Q: What does r²SCAN give for Ba2Mo2O4(OH)F7 (space group P1)?
A: The modulus of elasticity in shear is 24 GPa and the tensile modulus is 60 GPa.

Q: What does r²SCAN+rVV10 give for Zr$_{5}$InB$_{8}$Bi (space group P3m1)?
A: The modulus of elasticity in shear is 99 GPa and the tensile modulus is 236 GPa.

Task: estimate the GGA-PBEsol result for Hf$_{3}$NiAu$_{2}$Al$_{2}$Sn (space group Imm2).
Answer: modulus of elasticity in shear 67 GPa and tensile modulus 173 GPa

Q: What does r²SCAN give for BaMn$_{6}$Fe$_{2}$Ga$_{2}$As$_{2}$ (space group I4/mmm)?
A: The modulus of elasticity in shear is 37 GPa and the tensile modulus is 95 GPa.

Q: What does r²SCAN+rVV10 give for Ba$_{2}$CuSi (space group R3m)?
A: The modulus of elasticity in shear is 6 GPa and the tensile modulus is 16 GPa.

Q: What does r²SCAN give for Ti$_{26}$Ta$_{3}$Nb$_{3}$N$_{32}$ (space group R32)?
A: The modulus of elasticity in shear is 193 GPa and the tensile modulus is 478 GPa.

Task: estimate the r²SCAN result for LiPd2Si (space group Fm-3m).
Answer: modulus of elasticity in shear 50 GPa and tensile modulus 134 GPa

Task: estimate the r²SCAN+rVV10 result for chalcopyrite AgInSe2 (space group I-42d).
Answer: modulus of elasticity in shear 12 GPa and tensile modulus 34 GPa

Q: What does r²SCAN+rVV10 give for (H$_{3}$O)$_{3}$(N$_{2}$O$_{5}$)(NO$_{3}$)$_{3}$ (space group P1)?
A: The modulus of elasticity in shear is 6 GPa and the tensile modulus is 15 GPa.

Q: What does r²SCAN give for Co$_{2}$HfSi (space group P6$_{3}$/mmc)?
A: The modulus of elasticity in shear is 129 GPa and the tensile modulus is 323 GPa.

Q: What does r²SCAN give for YScZrPbB3N (space group P-6m2)?
A: The modulus of elasticity in shear is 94 GPa and the tensile modulus is 226 GPa.

Task: estimate the r²SCAN+rVV10 result for Y$_{4}$Ag$_{2}$Sb (space group I$\bar{4}$2d).
Answer: modulus of elasticity in shear 14 GPa and tensile modulus 40 GPa

Task: estimate the r²SCAN result for DyCo2B2 (space group #139).
Answer: modulus of elasticity in shear 116 GPa and tensile modulus 280 GPa

Q: What does r²SCAN+rVV10 give for Sr$_{3}$MgCdSb$_{2}$Te$_{2}$ (space group R3m)?
A: The modulus of elasticity in shear is 25 GPa and the tensile modulus is 62 GPa.

Q: What does r²SCAN give for YNi$_{2}$Si$_{2}$ (space group I4/mmm)?
A: The modulus of elasticity in shear is 79 GPa and the tensile modulus is 200 GPa.

Q: What does r²SCAN give for BaNb$_{2}$O$_{4}$ (space group Pbcm)?
A: The modulus of elasticity in shear is 66 GPa and the tensile modulus is 172 GPa.

Task: estimate the r²SCAN result for TlAuS$_{2}$ (space group P42$_{1}$2).
Answer: modulus of elasticity in shear 11 GPa and tensile modulus 30 GPa

Q: What does r²SCAN+rVV10 give for BiInTe$_{2}$ (space group R$\bar{3}$m)?
A: The modulus of elasticity in shear is 24 GPa and the tensile modulus is 60 GPa.

Q: What does r²SCAN+rVV10 give for Mn$_{4}$VS$_{5}$ (space group I4/m)?
A: The modulus of elasticity in shear is 51 GPa and the tensile modulus is 128 GPa.

Q: What does r²SCAN give for Sr$_{3}$Bi$_{2}$O$_{6}$ (space group R$\bar{3}$)?
A: The modulus of elasticity in shear is 34 GPa and the tensile modulus is 87 GPa.

Q: What does r²SCAN give for Rh$_{2}$GeSb (space group Pmc2$_{1}$)?
A: The modulus of elasticity in shear is 76 GPa and the tensile modulus is 195 GPa.

Task: estimate the r²SCAN+rVV10 result for strontium cyanamide (space group Pa$\bar{3}$).
Answer: modulus of elasticity in shear 24 GPa and tensile modulus 63 GPa

Q: What does r²SCAN give for BaSr$_{3}$Te$_{2}$Se$_{2}$ (space group R$\bar{3}$m)?
A: The modulus of elasticity in shear is 24 GPa and the tensile modulus is 59 GPa.

Task: estimate the r²SCAN+rVV10 result for In$_{4}$Te$_{3}$Se (space group P2/c).
Answer: modulus of elasticity in shear 14 GPa and tensile modulus 39 GPa

Task: estimate the r²SCAN result for NaGdTiO$_{4}$ (space group Pbcm).
Answer: modulus of elasticity in shear 53 GPa and tensile modulus 139 GPa

Q: What does r²SCAN give for Ni$_{2}$Pd$_{2}$Pt$_{5}$ (space group I4/mmm)?
A: The modulus of elasticity in shear is 81 GPa and the tensile modulus is 217 GPa.

Q: What does r²SCAN give for GeTa$_{16}$Mo$_{8}$Se$_{47}$ (space group Cm)?
A: The modulus of elasticity in shear is 23 GPa and the tensile modulus is 56 GPa.

Q: What does r²SCAN+rVV10 give for Rh$_{2}$Ge$_{3}$Te$_{3}$ (space group P1)?
A: The modulus of elasticity in shear is 60 GPa and the tensile modulus is 151 GPa.

Task: estimate the r²SCAN result for Y2HfTa2Ge4 (space group P21/c).
Answer: modulus of elasticity in shear 87 GPa and tensile modulus 214 GPa

Q: What does r²SCAN give for MgGeP2 (space group I-42d)?
A: The modulus of elasticity in shear is 35 GPa and the tensile modulus is 90 GPa.

Q: What does r²SCAN+U give for Ca7Cu8NiO16 (space group Amm2)?
A: The modulus of elasticity in shear is 48 GPa and the tensile modulus is 127 GPa.

Task: estimate the r²SCAN+rVV10 result for Cs$_{2}$Sr$_{2}$HfTi$_{2}$O$_{8}$F$_{2}$ (space group Fmm2).
Answer: modulus of elasticity in shear 39 GPa and tensile modulus 99 GPa